Simulation summary

- amorphous 5:1:3 indium-gallium-zinc oxide, H atom (neighbours Zn at 1.64 Å (which has 3 O), In at 2.02 Å (5 O), In at 2.43 Å (3 O); nearest O at 2.72 and 2.74 Å) at an O vacancy holding one H (charge -1; as H on metal; the missing O was bonded to 3 In and 1 Zn; nearest metals In at 1.9 Å, Zn at 2.3 Å, In at 2.3 Å, In at 2.5 Å and In at 3.7 Å): LAK on r2SCAN geometries (remark: such values missed their lab check, which had only other elements; a learned potential made the glass; it may ionize in a larger cell; metals trap two of the electrons, and in HSE06 such forms are almost never as stable as charge +1) quadrupole coupling C_Q of ²H 0.042 MHz, field-gradient asymmetry η 0.89